| Formula | Theory | Remark | Lowest single-hop barrier, standard deviation over sites (q = -1, H moves among the metals) [eV] |
|---|---|---|---|
| a-InGaZnO4 (cooled at 270 K/ps) with interstitial H | r²SCAN | a learned potential made the glass; not checked against measurements; in r2SCAN it would probably ionise first at some sites | 0.36 |